DFT results

formula; symmetry; system; theory; remark; work function Φ [eV]; lab value
MoWS3Te; -; Ta_W in a sheet, 25% Ta doping; HSE06; doubtful; 6.0; -
Mo3CrN4 (molybdenum chromium nitride); P-3m1; (10-10) face, 12.3 Å thick layer; PBE; doubtful; 4.8; -
TaNbC2 (tantalum niobium carbide); R-3m; (11-20) face, 9.4 Å thick layer; PBE; -; 3.9; -
Ni2GeSi; -; (100) slab, thickness ≈ 9 Å, Ti substituted for the outermost Ge; PBEsol; -; 3.8; -
(100) MoNb3CN2 surface; I4mm; 8.7 Å thick layer; PBEsol; -; 3.5; -
WN2 (tungsten nitride); P6_3/mmc; (11-20) face, 8.7 Å thick layer; PBE; -; 3.8; -
HfTiSi4 (hafnium titanium silicide); Amm2; (010) face, 3.6 Å thick layer; PBEsol; -; 4.6; -
PdNiSi4 (palladium nickel silicide); R-3m; (11-20) face, 7.9 Å thick layer; PBE; -; 4.6; -
Hf2Au; I4/mmm; (001) surface, 17.3 Å film; PW91; -; 4.1; -
SnP (tin phosphide); P-3m1; (11-20) face, 6.2 Å thick layer; PBE; -; 4.4; -
W2Ta intermetallic; P-3m1; (10-10) face, 15.8 Å thick layer; r2SCAN; -; 4.2; -
W3Mo intermetallic; Cmmm; (010) face, 8.9 Å thick layer; WC; -; 5.0; -
(11-20) PtSeTe surface; P3m1; 5.9 Å thick layer; PW91; -; 5.1; -
Ge2PBr; -; Si_P in a sheet, at an equibiaxial in-plane strain of +2%, 1 of every 8 replaced; PBE; doubtful; 5.7; -
NbRu2Al intermetallic; P4/mmm; (110) face, 6.5 Å thick layer; LDA; -; 4.9; -
(001) B31 NiSi surface; -; 8.3 Å thick layer; PBE; -; 4.3; NiSi (Pnma): work function 4.84 eV (approximate value)
CuSnO2 (copper tin oxide); P4mm; two-dimensional crystal, layer count 1; PBE+D3(BJ); -; 5.1; -
YCoC2 (yttrium cobalt carbide); Amm2; (010) face, 11.3 Å thick layer; PBE; -; 4.2; -
ReWMoS5Se; -; two-dimensional crystal; PBEsol; doubtful; 4.1; -
NbP; I41md; (110) surface, 3.5 Å film; WC; -; 4.2; -
(0001) hexagonal diamond Sn surface; P6_3/mmc; 18.9 Å thick hydrogen-passivated film; PBEsol; -; 4.4; -
(110) cubic ZrN surface; -; 9.7 Å thick layer; rev-vdW-DF2; -; 3.1; ZrN (Fm-3m): work function 3.9 eV
InSn; P63/mmc; (10-10) surface, 15.9 Å film; r2SCAN; -; 4.2; -
HfTiC2 (hafnium titanium carbide); R-3m; (10-10) face, 4.6 Å thick layer; LDA; -; 3.9; -